First-principles data

- Lu2O2Te (P-3m1), fixed Lu2O2Se cell: DFT-PBEsol frequency of the lowest Γ-point optical mode (negative values denote imaginary frequencies) 111.2 cm^-1
- Mn4Pt3Ni (P4/mmm): DFT-r2SCAN frequency of the lowest Γ-point optical mode (negative values denote imaginary frequencies) 62.73 cm^-1
- 2H-SiGe, under 2 GPa pressure: DFT-PBEsol frequency of the lowest Γ-point optical mode (negative values denote imaginary frequencies) 62.91 cm^-1
- WReS3Te (P3m1): HSE06+D3(BJ) frequency of the lowest Γ-point optical mode (negative values denote imaginary frequencies) 29.22 cm^-1
- BaCoNiP2 (I-4m2): DFT-PBEsol frequency of the lowest Γ-point optical mode (negative values denote imaginary frequencies) 100.9 cm^-1
- B1 yttrium mononitride, +2.4% shear deformation between [001] and [110]: DFT-r2SCAN frequency of the lowest Γ-point optical mode (negative values denote imaginary frequencies) 193.8 cm^-1
- CaZn2Ag2 (I4/mmm): DFT-PBEsol frequency of the lowest Γ-point optical mode (negative values denote imaginary frequencies) 89.25 cm^-1, phonon-limited basal-plane resistivity at 300 K 9.701 micro-ohm cm, phonon-induced electrical resistivity in the c direction at 300 K 8.818 micro-ohm cm, dimensionless electron–phonon coupling λ_el-ph 0.335, conduction-electron mean free path at 300 K 11.56 nm
- InSbS3 (Cmc2_1): r2SCAN+D3(BJ) frequency of the lowest Γ-point optical mode (negative values denote imaginary frequencies) 29.66 cm^-1
- Ti2PtS4Se2 (P3m1): r2SCAN+D3(BJ) frequency of the lowest Γ-point optical mode (negative values denote imaginary frequencies) 25.54 cm^-1
- Mg2La2Pd (I4/mmm), biaxial ε_∥ = +3%, (001) plane: BEEF-vdW frequency of the lowest Γ-point optical mode (negative values denote imaginary frequencies) 36.80 cm^-1
- AlSBr (P3m1): rev-vdW-DF2 frequency of the lowest Γ-point optical mode (negative values denote imaginary frequencies) 83.42 cm^-1, κ_l,avg (300 K) 3.299 W/mK, in-plane (⊥ c) lattice thermal conductivity at 300 K 4.387 W/mK, c-axis lattice thermal conductivity at 300 K 1.124 W/mK, lattice thermal conductivity (κ_xx + κ_yy + κ_zz)/3 at 300 K with one isotope per element 3.311 W/mK
- WHfSe3Te (P3m1): rVV10 frequency of the lowest Γ-point optical mode (negative values denote imaginary frequencies) 11.63 cm^-1
- RuCo2Ga (Fm-3m): HISS frequency of the lowest Γ-point optical mode (negative values denote imaginary frequencies) 150.8 cm^-1
- Hf2SnS4Se2 (P-3m1): r2SCAN+D3(BJ)-ATM frequency of the lowest Γ-point optical mode (negative values denote imaginary frequencies) 16.31 cm^-1, ε_∞ (isotropic average) 7.535, polarization-averaged long-wavelength refractive index 2.745
- BaSrSTe (R3m): optPBE-vdW frequency of the lowest Γ-point optical mode (negative values denote imaginary frequencies) 77.82 cm^-1
- YSc2Au3 (P4/mmm): PET-OMat-S (machine-learned potential) frequency of the lowest Γ-point optical mode (negative values denote imaginary frequencies) 45.36 cm^-1